MACE-MPA-0 (machine-learned potential) predicts that NaSrSn₂O₆ [Cmmm] has a frequency of the lowest Γ-point optical mode (negative values denote imaginary frequencies) of -36.96 cm^-1.